First-principles data

PdCd [Pnma, orthorhombic] by PBEsol → lowest optical phonon at the zone centre (negative if imaginary) 69.13 cm⁻¹
Ge3Pb6C [R3m, rhombohedral] by PET-OMAD-S (machine-learned potential) → lowest optical phonon at the zone centre (negative if imaginary) 11.42 cm⁻¹